Calculated properties

At the PBE level, Ga2B2AsPSb2 (Pm) shows a heat of formation of 0.2 eV atom⁻¹.

As measured, RuO2 (P42/mnm) has a formation enthalpy of -72.8 kcal/mol (298 K). At the LAK level, RuO2 (Pa-3) (remark: doubtful: it includes the strain energy of another functional's geometry) shows a heat of formation of -1.3 eV atom⁻¹.